First-principles data

Calculations on the As<sub>S</sub> defect in MnNi<sub>3</sub>S<sub>4</sub> in P-43m, #215 (on 1 of 16 sublattice sites) with optB88-vdW yield a mean density of states in a window of roughly ±0.4 eV centred on E<sub>F</sub> of 0.614 states/eV per atom.